crystalline TiWN₂ on an amorphous HfSiO₄ substrate, with 2 interfacial O atoms per nm² / DFT-r2SCAN (remark: a learned potential made the glass; this method failed its lab check) / effective gate work function φ_m,eff: 4.653 eV